r2SCAN, against HSE06's band edges predicts that a sodium-for-strontium substitution (Na$_{\mathrm{Sr}}$) in O$_{6}$PtSr$_{2}$Ti (P2$_{1}$/c) has a dopant acceptor ionization energy E$_{A}$ − E$_{V}$ of 0.28 eV and a depth of the defect's deepest level from the nearer band edge of 0.28 eV. r2SCAN, against HSE06's band edges gives a potassium-for-barium substitution (K$_{\mathrm{Ba}}$) in double perovskite Ba$_{2}$InO$_{6}$Sb a dopant acceptor ionization energy E$_{A}$ − E$_{V}$ of 0.54 eV and a depth of the defect's deepest level from the nearer band edge of 0.54 eV.